Simulation summary

When the (100) face of Ir2TiCaGe [I-4m2] (4.0 Å thin film) is calculated with HSE12s, the E_vac − EF is 3.43 eV.
We ran DFT-r2SCAN on the (100) face of distorted perovskite calcium hafnium sulfide (13.9 Å thin film) and found that its γ_surf is 0.71 J/m^2.
When a Zr dopant on a Hf site (ZrHf) in AlCuIrHf [F-43m] (1/8 substitution) is calculated with DFT-HSE06, the average DOS within approximately ±0.4 eV of the Fermi level is 0.498 states/eV per atom.
When the (001) face of ullmannite-type BiIrSe (9.4 Å thin film) is calculated with r²SCAN+D3(BJ)-ATM, the E_vac − E_CBM is 4.57 eV.
We ran DFT-HSE06 on Hg3MgCa2O6 [C2/m] and found that its formation enthalpy is -1.67 eV per atom.
We ran optB86b-vdW on the (100) face of MgCaGe [Pnma] (11.1 Å thin film) and found that its E_vac − E_CBM is 2.37 eV.
When PtSn2S6 [C2/m] is calculated with MACE-MPA-0+D3(BJ) (machine-learned potential), the formation enthalpy is -0.52 eV per atom.
We ran DFT-HSE06 on the (100) face of Cd4MgS5 [I-4m2] (6.2 Å thin film) and found that its calculated band gap is 2.84 eV.
We ran DFT-HSE06 on the (010) face of TaVO4 [P2_1/c] (7.0 Å thin film) and found that its γ_surf is 1.23 J/m^2.
We ran DFT-r2SCAN on In6AuCuLa2 [Amm2] and found that its polycrystalline longitudinal sound velocity is 3.633 km/s, its transverse elastic wave velocity in the polycrystal is 1.856 km/s and its Debye temperature derived from elastic moduli is 212.4 K.
When the (010) face of SnGeTe2 [Cm] (6.4 Å thin film) is calculated with DFT-PBEsol, the average nearest-neighbor distance is 2.760 Å, the film thickness t from the outermost nuclear positions is 4.357 Å and the shortest interatomic contact is 2.559 Å.
When Ni substituting for Zn (site 4 of 4) in Cd3Zn4O7 [Cm] (1 in 8) is calculated with DFT-HSE06, the calculated maximum gap around the Fermi energy is 1.060 eV, the calculated occupied-unoccupied gap is 1.060 eV, the net μ_spin per cell is 2 μ_B and the maximum spin magnetic moment on a single atom is 1.702 μ_B.
We ran DFT (LDA) on the (100) surface of Rb4IrO4 [I4/m] (16.3 Å film) (remark: not the ground state) and found that its maximum spin magnetic moment on a single atom is 1.535 μ_B.
When Al4Zn4Mg5 [I4/m] is calculated with PET-OMAD-S (machine-learned potential) (remark: without LO-TO splitting), the highest Γ-point phonon frequency is 285 cm^-1.
We ran DFT (LDA) on the (001) face of pyrite-type iron ditelluride (9.3 Å thin film) and found that its γ_surf is 1.06 J/m^2.
We ran DFT-PBEsol on the (10-10) face of Zn2CdSe3 [P31m] (12.2 Å thin film) and found that its γ_surf is 0.32 J/m^2.
We ran DFT-PBEsol on La6CoRhC8 [P-1] and found that its ρ is 6.738 g/cm^3, its average nearest-neighbor distance is 1.891 Å, its unit-cell parameter a is 5.718 Å, its b-axis length is 5.747 Å, its c-axis lattice parameter is 8.587 Å and its avg. distance from Co to its 2 NNs is 1.807 Å.
When the (010) face of SnSi6C [Cm] (5.5 Å thin film) is calculated with TM, the E_vac − E_CBM is 4.76 eV.
When a neutral Mg vacancy (VMg) (site 2 of 4) in CuMg7O8 [P4/mmm] (64-site supercell) is calculated with DFT (LDA), the average DOS within approximately ±0.4 eV of the Fermi level is 0.152 states/eV per atom.
When the (110) face of Ag2Au3 [I4/mmm] (6.1 Å thin film) is calculated with DFT-PBEsol (remark: doubtful), the average DOS within approximately ±0.2 eV of the Fermi level is 0.289 states/eV per atom.
We ran r²SCANh on an Au dopant on a Mg site (AuMg) in CdMg2S2Se [Cmc2_1] (1/12 substitution) and found that its calculated maximum gap around the Fermi energy is 1.865 eV, its calculated occupied-unoccupied gap is 0.929 eV, its net μ_spin per cell is 1 μ_B and its maximum spin magnetic moment on a single atom is 0.270 μ_B.
We ran HSEsol on the (110) face of GaAgMgCa [F-43m] (7.3 Å thin film) and found that its E_vac − EF is 3.58 eV.
When an Y dopant on a Ca site (YCa) in TaCaSr2O6 [P2_1/c] (1/4 substitution) is calculated with DFT-r2SCAN, the average DOS within approximately ±0.4 eV of the Fermi level is 0.913 states/eV per atom.
When the (001) face of TiHf4N5 [I4/m] (4.5 Å thin film) is calculated with DFT-PBEsol, the γ_surf is 1.69 J/m^2.